DFT results

Within HSE06 on r2SCAN geometries, an O atom (bonded to 3 Ga; 2.94 Å from the defect) at an O vacancy (charge 0; the missing O was bonded to 3 In and 1 Ga; nearest metals In at 1.5 Å, Ga at 1.8 Å, In at 2.6 Å, In at 2.7 Å and Ga at 3.2 Å) in a-InGaZnO4 at a low density of 5.53 g/cm³ (remark: such values missed their lab check; a learned potential made the glass; includes a lasting rearrangement of the glass) is found to have a quadrupole coupling C_Q of ¹⁷O of 6.26 MHz.
Within r2SCAN meta-GGA, an O atom (bonded to 3 Ga; 2.74 Å from the defect) at an O vacancy holding one H (charge +1; as H on metal; the missing O was bonded to 3 Ga; nearest metals Ga at 1.9 Å, Ga at 2.3 Å, Ga at 2.3 Å, Zn at 2.5 Å and Ga at 3.4 Å) in amorphous In-Ga-Zn-O (In:Ga:Zn = 1:2:1) (remark: such values missed their lab check; a learned potential made the glass) is found to have a quadrupole coupling C_Q of ¹⁷O of 5.42 MHz and a field-gradient asymmetry η of 0.64.